According to B2GP-PLYP-D3(BJ)//ωB97X-D3(BJ), gaseous Sc(NH2)3 (name: triamidoscandium) (remark: not checked against measurements) has a vertical ionization energy of 8.86 eV and an adiabatic ionization energy of 8.38 eV. At the B2GP-PLYP-D3(BJ)//ωB97X-D3(BJ) level, gaseous SbBr2(NH2) (name: amidodibromoantimony) (remark: not checked against measurements) shows a vertical ionization energy of 9.74 eV, an adiabatic ionization energy of 9.17 eV, a vertical electron affinity of 0.28 eV, an adiabatic electron affinity of 1.78 eV and an anion vertical detachment energy of 2.89 eV. According to CCSD(T)//ωB97X-D3(BJ), gaseous PH2(iPr) (name: isopropylphosphine) has a vertical ionization energy of 9.39 eV. According to B2GP-PLYP-D3(BJ)//ωB97X-D3(BJ), gaseous GaMe2(NMe2) (name: (dimethylamido)dimethylgallium) has a vertical ionization energy of 7.91 eV. According to B2GP-PLYP-D3(BJ)//ωB97X-D3(BJ), gaseous InCl2I (name: dichloroiodoindium) (remark: not checked against measurements) has a vertical ionization energy of 10.19 eV, an adiabatic ionization energy of 9.68 eV and an adiabatic electron affinity of 2.41 eV. At the r2SCAN-D4//ωB97X-D3(BJ) level, gaseous GeCl3(NC4H8) (name: trichloro(pyrrolidino)germane) (remark: not checked against measurements) shows a vertical ionization energy of 8.78 eV, an adiabatic ionization energy of 7.91 eV, an adiabatic electron affinity of 1.54 eV and an anion vertical detachment energy of 3.12 eV. At the B2GP-PLYP-D3(BJ)//ωB97X-D3(BJ) level, gaseous toluene shows a vertical ionization energy of 8.91 eV and an adiabatic ionization energy of 8.71 eV. At the ωB97M-V//ωB97X-D3(BJ) level, gaseous SnF2Cl (name: chlorodifluorotin) (remark: not checked against measurements) shows a vertical ionization energy of 10.55 eV, an adiabatic ionization energy of 9.53 eV, a vertical electron affinity of 3.41 eV, an adiabatic electron affinity of 4.12 eV and an anion vertical detachment energy of 4.59 eV. According to r2SCAN-D4//ωB97X-D3(BJ), gaseous Ta(NEtMe)2 (name: bis(ethylmethylamido)tantalum) (remark: not checked against measurements) has a vertical ionization energy of 5.47 eV. At the PBE0-D3(BJ)//ωB97X-D3(BJ) level, gaseous MoCl2(OEt) (name: dichloro(ethoxo)molybdenum) (remark: not checked against measurements) shows a vertical ionization energy of 8.49 eV, an adiabatic ionization energy of 7.85 eV, a vertical electron affinity of 0.80 eV, an adiabatic electron affinity of 1.62 eV and an anion vertical detachment energy of 2.60 eV. At the ωB97M-V//ωB97X-D3(BJ) level, gaseous AlMe3(AsH3) (name: (arsine)trimethylaluminium) (remark: not checked against measurements) shows a vertical ionization energy of 9.23 eV, an adiabatic ionization energy of 8.25 eV, an adiabatic electron affinity (the anion is in loosely held pieces) of 0.42 eV and an anion vertical detachment energy (the anion is in loosely held pieces) of 2.73 eV. According to PBE0-D3(BJ)//ωB97X-D3(BJ), gaseous Nb(SH) (name: (sulfanyl)niobium) (remark: not checked against measurements) has a vertical ionization energy of 7.08 eV, an adiabatic ionization energy of 7.06 eV and a vertical electron affinity of 0.71 eV. At the r2SCAN-D4//ωB97X-D3(BJ) level, gaseous AlF (name: aluminium monofluoride) (remark: this method's mean absolute error is over its lab check's limit) shows a vertical ionization energy of 9.47 eV. At the CCSD(T)//ωB97X-D3(BJ) level, gaseous (SiH2O)3 (name: cyclotrisiloxane) shows a vertical ionization energy of 11.05 eV and an adiabatic ionization energy of 10.62 eV. At the PBE0-D3(BJ)//ωB97X-D3(BJ) level, gaseous ZrF4(NMe3) (name: tetrafluoro(trimethylamine)zirconium) (remark: not checked against measurements) shows a vertical ionization energy of 10.46 eV and an adiabatic ionization energy (the cation is in loosely held pieces) of 8.40 eV. According to PBE0-D3(BJ)//ωB97X-D3(BJ), gaseous Mo(tBu)Cl5 (name: (tert-butyl)pentachloromolybdenum) (remark: not checked against measurements; the neutral has a lower form) has a vertical ionization energy of 9.06 eV, an adiabatic ionization energy (the cation is rearranged) of 6.21 eV and a vertical electron affinity of 3.71 eV. At the CCSD(T)//ωB97X-D3(BJ) level, gaseous BaO (name: barium monoxide) (remark: not checked against measurements) shows a vertical ionization energy of 6.93 eV, an adiabatic ionization energy of 6.69 eV, a vertical electron affinity of 0.36 eV, an adiabatic electron affinity of 0.42 eV and an anion vertical detachment energy of 0.40 eV. At the PBE0-D3(BJ)//ωB97X-D3(BJ) level, gaseous C6HF5 (name: pentafluorobenzene) shows a vertical ionization energy of 9.70 eV and an adiabatic ionization energy of 9.30 eV. At the CCSD(T)//ωB97X-D3(BJ) level, gaseous BMe(PH3) (name: methyl(phosphine)boron) (remark: not checked against measurements; a ground state's spin is unsure) shows a vertical ionization energy of 6.70 eV and an adiabatic electron affinity of 0.36 eV. At the ωB97M-V//ωB97X-D3(BJ) level, gaseous Mn(allyl) (name: (allyl)manganese) (remark: not checked against measurements) shows a vertical ionization energy of 6.81 eV, an adiabatic ionization energy of 6.63 eV, a vertical electron affinity of 0.76 eV, an adiabatic electron affinity of 0.84 eV and an anion vertical detachment energy of 1.29 eV. According to PBE0-D3(BJ)//ωB97X-D3(BJ), gaseous PO2 (name: phosphorus dioxide) (remark: not checked against measurements) has a vertical ionization energy of 11.77 eV, an adiabatic ionization energy of 10.92 eV, a vertical electron affinity of 2.89 eV, an adiabatic electron affinity of 3.23 eV and an anion vertical detachment energy of 3.49 eV. According to r2SCAN-D4//ωB97X-D3(BJ), gaseous SiMeF3 (name: trifluoro(methyl)silane) (remark: not checked against measurements) has a vertical ionization energy of 12.64 eV and an adiabatic ionization energy of 11.42 eV. According to r2SCAN-D4//ωB97X-D3(BJ), gaseous OsF3 (name: osmium trifluoride) (remark: not checked against measurements) has a vertical ionization energy of 10.19 eV, an adiabatic ionization energy of 9.50 eV, a vertical electron affinity of 2.05 eV and an adiabatic electron affinity of 2.44 eV. At the CCSD(T)//ωB97X-D3(BJ) level, gaseous SiEt2Cl2 (name: dichlorodiethylsilane) (remark: not checked against measurements) shows a vertical ionization energy of 10.47 eV and an adiabatic ionization energy of 9.68 eV. According to ωB97M-V//ωB97X-D3(BJ), gaseous OsOF2 (name: difluorooxoosmium) (remark: not checked against measurements) has a vertical ionization energy of 10.13 eV, an adiabatic ionization energy of 9.94 eV, a vertical electron affinity of 1.69 eV and an adiabatic electron affinity of 2.32 eV. According to r2SCAN-D4//ωB97X-D3(BJ), gaseous BCl(OH)2 (name: chlorodihydroxyborane) (remark: not checked against measurements) has a vertical ionization energy of 11.61 eV and an adiabatic ionization energy of 11.30 eV. According to ωB97M-V//ωB97X-D3(BJ), gaseous SiCl3(O2CH) (name: trichloro(formato)silane) (remark: not checked against measurements) has a vertical ionization energy of 11.42 eV, an adiabatic ionization energy of 10.58 eV, an adiabatic electron affinity of 0.74 eV and an anion vertical detachment energy of 3.09 eV. At the PBE0-D3(BJ)//ωB97X-D3(BJ) level, gaseous GeCl2(NMe2) (name: dichloro(dimethylamido)germanium) (remark: not checked against measurements) shows a vertical ionization energy of 8.18 eV, an adiabatic ionization energy of 7.42 eV, a vertical electron affinity of 2.00 eV, an adiabatic electron affinity of 2.90 eV and an anion vertical detachment energy of 3.68 eV. At the B2GP-PLYP-D3(BJ)//ωB97X-D3(BJ) level, gaseous EtC≡CEt (name: 3-hexyne) shows a vertical ionization energy of 9.41 eV and an adiabatic ionization energy of 9.11 eV. According to B2GP-PLYP-D3(BJ)//ωB97X-D3(BJ), gaseous GeClI (name: chloroiodogermylene) has a vertical ionization energy of 9.48 eV. At the ωB97M-V//ωB97X-D3(BJ) level, gaseous Zr(NMe2)4 (name: tetrakis(dimethylamido)zirconium (TDMAZ)) (remark: not checked against measurements) shows a vertical ionization energy of 7.52 eV and an adiabatic ionization energy of 6.79 eV. According to CCSD(T)//ωB97X-D3(BJ), gaseous SbMe2(SMe) (name: (methanethiolato)dimethylantimony) (remark: not checked against measurements) has a vertical ionization energy of 8.48 eV, an adiabatic ionization energy of 7.95 eV, an adiabatic electron affinity of 0.07 eV and an anion vertical detachment energy of 0.75 eV.